Calculated properties

With BLYP, we obtain for a neutral Ta antisite on the Hf site (Ta_Hf) in a sheet of TaZrHfSe6 (36-atom host supercell) a work function of 4.83 eV.